compound; symmetry; case; method; CBM effective mass [m_e]
MgZn5O6; C222; +0.8% biaxial strain in the (010) plane; r2SCAN; 0.23
Cd3PbSe2S2; P1; P1 ordering, 68% unlike pairs; PBEsol; 0.46